{"formula": "CrP4O11", "sg": "P21/c", "xc": "r²SCAN+U", "effective density of valence states at 300 K [per cm³]": 2e+21, "distance to the next valence band of its spin [eV]": 0.00}
{"formula": "CuAgZn6", "sg": "Pmm2", "xc": "r2SCAN", "shear modulus [GPa]": 49.4, "Young's modulus [GPa]": 129, "Poisson ratio": 0.30, "density [g/cm³]": 8.37, "hydrostatic bulk modulus [GPa]": 108, "universal anisotropy index": 0.21}
{"formula": "monoclinic rubidium cadmium thorium oxide Rb₂CdThO₄", "sg": "P2/m", "xc": "r2SCAN", "energy above hull [meV/atom]": 46, "cohesive energy [eV/atom]": 4.81, "density [g/cm³]": 6.68, "formation energy with spin-orbit coupling [eV/atom]": -2.328}
{"formula": "SbAsTeSe2", "sg": "R3m", "xc": "r²SCAN+rVV10", "mean Bader charge (Sb) [e]": 0.99, "mean Bader charge (As) [e]": 0.33, "mean Bader charge (Te) [e]": -0.04, "mean Bader charge (Se) [e]": -0.64}
{"formula": "triclinic CsSbO₅H₄", "sg": "P1̄", "xc": "r2SCAN", "elastic constant (C44) [GPa]": 9.6, "elastic constant (C55) [GPa]": 11.8, "elastic constant (C66) [GPa]": 7.0, "elastic constant (C14) [GPa]": -0.5, "elastic constant (C15) [GPa]": 0.3, "elastic constant (C16) [GPa]": 1.8}
{"formula": "orthorhombic Ba₂InAl intermetallic", "sg": "Amm2", "xc": "r2SCAN", "reflectance (450 nm) [%]": 43, "reflectance (550 nm) [%]": 45, "reflectance (633 nm) [%]": 47, "reflectance (650 nm) [%]": 48}
{"formula": "monoclinic chromium cobalt phosphide CrCo₃P₄", "sg": "Pm", "xc": "r2SCAN", "nearest neighbours (Cr–P) [Å]": 2.20, "nearest neighbours (Co–P) [Å]": 2.21}
{"formula": "cubic TaRuRhCu intermetallic", "sg": "F4̄3m", "xc": "r2SCAN", "wavelength (dip in reflectance) [nm]": 620, "reflectance (dip in reflectance) [%]": 50}
{"formula": "ZB indium arsenide", "observed": "band gap 0.36 eV (cubic, 300 K)", "xc": "HSE06", "computed band gap [eV]": 0.43}
{"formula": "triclinic Hf₂ON₂", "sg": "P1", "xc": "r2SCAN", "electron effective mass [electron masses]": 0.72}
{"formula": "orthorhombic lithium protactinium zirconium selenide LiPaZrSe₄", "sg": "Imma", "xc": "r²SCAN+rVV10", "volume [Å³ per atom]": 26.0}
{"formula": "monoclinic TiDyO₃Cl", "sg": "C2/m", "xc": "r2SCAN", "bulk modulus [GPa]": 103}
{"formula": "orthorhombic MnCaOS", "sg": "Cmc2₁", "xc": "r2SCAN", "electron effective mass [electron masses]": 1.40}
{"formula": "triclinic sodium chromium tin bromide Na₂CrSnBr₆", "sg": "P1", "xc": "r²SCAN+U+rVV10", "electron mass (at 7° from a) [m_e]": 1.8, "electron mass (at 23° from [1−10]) [m_e]": 16}
{"formula": "tetragonal CsNiC₂N₂Cl", "sg": "I4/mmm", "xc": "r2SCAN", "shear modulus [GPa]": 15.9, "Young's modulus [GPa]": 41.4, "Poisson ratio": 0.31, "density [g/cm³]": 3.32, "hydrostatic bulk modulus [GPa]": 25.7, "universal anisotropy index": 6.0}
{"formula": "ZrV4S8", "sg": "P63/mmc", "xc": "r²SCAN shifted to the HSE06 gap", "computed onset above band gap [eV]": 0.01, "onset of direct absorption at 10 per μm [eV]": 1.13, "direct absorption at 589 nm [per μm]": 37, "efficiency of an ideal solar cell 0.5 μm thick by direct absorption [%]": 31.9}
{"formula": "monoclinic Sn₂Y₆SbSe₃", "sg": "C2/m", "xc": "r²SCAN+rVV10", "interband ε2 (0.5 eV)": 4.3, "interband ε2 (0.75 eV)": 8.7, "interband ε2 (1 eV)": 11, "interband ε2 (1.25 eV)": 10, "interband ε2 (1.5 eV)": 10, "interband ε2 (2 eV)": 11}
{"formula": "orthorhombic Y₃NiSn₇ intermetallic", "sg": "Amm2", "xc": "r2SCAN", "width of hyperbolic range [eV]": 0.00, "mean interband ε2 from 800 to 2500 nm": 50}
{"formula": "triclinic C₃₀H₄₆", "sg": "P1̄", "xc": "HSE06", "computed band gap [eV]": 5.27}
{"formula": "monoclinic BaCuZn₄ intermetallic", "sg": "C2/m", "xc": "r2SCAN", "nearest neighbours (Cu–Zn) [Å]": 2.41, "nearest neighbours (Ba–Zn) [Å]": 3.34}
{"formula": "triclinic C₂₅H₃₁O₂Rh", "sg": "P1", "xc": "r²SCAN+rVV10", "elastic constant (C45) [GPa]": -0.8, "elastic constant (C46) [GPa]": 1.2, "elastic constant (C56) [GPa]": 0.8}
{"formula": "tetragonal Ru₅Hf₂B₂As", "sg": "P4/mbm", "xc": "r2SCAN", "volume [Å³ per atom]": 13.2}
{"formula": "double perovskite IrMgNd₂O₆", "xc": "r2SCAN", "shear modulus [GPa]": 67.0, "Young's modulus [GPa]": 178, "Poisson ratio": 0.33, "density [g/cm³]": 8.22, "hydrostatic bulk modulus [GPa]": 173, "universal anisotropy index": 0.86}
{"formula": "orthorhombic Rb₂TeS", "sg": "Pnma", "xc": "HSE06", "computed band gap [eV]": 2.70}